Computed values

According to r2SCAN, YMg4Pt15 [P4/mmm] has an interband contribution to ε2 at 3 eV of 14 and an interband contribution to ε2 at 5 eV of 6.1.
According to r2SCAN, TiCoIrGa [F-43m] has an interband contribution to ε2 at 0.5 eV of 33, an interband contribution to ε2 at 0.75 eV of 25, an interband contribution to ε2 at 1 eV of 12, an interband contribution to ε2 at 1.25 eV of 11, an interband contribution to ε2 at 1.5 eV of 15 and an interband contribution to ε2 at 2 eV of 14.
According to r2SCAN, Cu₆RhNi [Amm2, No. 38] has an interband contribution to ε2 at 0.5 eV of 84, an interband contribution to ε2 at 0.75 eV of 56, an interband contribution to ε2 at 1 eV of 54, an interband contribution to ε2 at 1.25 eV of 48, an interband contribution to ε2 at 1.5 eV of 38 and an interband contribution to ε2 at 2 eV of 20.
At the r2SCAN level, Y3MgAl8 [P3m1] shows an interband contribution to ε2 at 0.5 eV of 109, an interband contribution to ε2 at 0.75 eV of 63, an interband contribution to ε2 at 1 eV of 39, an interband contribution to ε2 at 1.25 eV of 32, an interband contribution to ε2 at 1.5 eV of 27 and an interband contribution to ε2 at 2 eV of 29.
At the r2SCAN level, In₈Sr₃Ge₃ [Immm, No. 71] shows an interband contribution to ε2 at 3 eV of 13 and an interband contribution to ε2 at 5 eV of 3.8.
According to r2SCAN, IrRhFe₂ [P4/mmm, No. 123] has an interband contribution to ε2 at 0.5 eV of 43, an interband contribution to ε2 at 0.75 eV of 45, an interband contribution to ε2 at 1 eV of 54, an interband contribution to ε2 at 1.25 eV of 52, an interband contribution to ε2 at 1.5 eV of 43 and an interband contribution to ε2 at 2 eV of 54.
At the r2SCAN level, Hf2ZrZn [P4mm] shows an interband contribution to ε2 at 0.5 eV of 48, an interband contribution to ε2 at 0.75 eV of 34, an interband contribution to ε2 at 1 eV of 35, an interband contribution to ε2 at 1.25 eV of 30, an interband contribution to ε2 at 1.5 eV of 26 and an interband contribution to ε2 at 2 eV of 26.
At the r2SCAN level, InNaGe [F-43m, No. 216] shows an interband contribution to ε2 at 3 eV of 40 and an interband contribution to ε2 at 5 eV of 5.0.